| formula | symmetry | case | theory | remark | isotropic ²⁷Al hyperfine coupling a [MHz] | axial ²⁷Al hyperfine coupling b (A∥ = a + 2b) [MHz] |
|---|---|---|---|---|---|---|
| wurtzite AlN | P63mc | Hf on Al's site next to interstitial H, charge -1, spin 1/2, about C1 symmetry, nucleus: Al with 4 N at 1.88 to 1.90 Å, 3.2 Å from the atom with the most spin | r2SCAN on HSE06 geometries | the isotropic part lacks core polarization | 27.8 | 1.15 |